DFT-r2SCAN run on orthorhombic SrMgPt(0 0 1) surface (Pnma, No. 62) finished: surface energy γ = 0.8 J m-2
Boltzmann equation in PET-OMat, on a structure that the potential relaxed and DFT didn't run on orthorhombic CsAgNpS3 (Cmcm, No. 63), temperature: 300 finished: average phonon linewidth-to-frequency ratio at 300 K from the Boltzmann transport equation with a machine-learned interatomic potential = 2.23 %, fractional contribution of the wave-like channel to κph at T = 300 K from the BTE using a machine-learning potential (MLP) = 4.84 %, four-phonon scattering fraction for heat-carrying phonons at 300 K (BTE, MLIP) = 17.1 %, MLIP-BTE mean free path Λ50 at 50% thermal conductivity accumulation at 300 K = 12.5 nm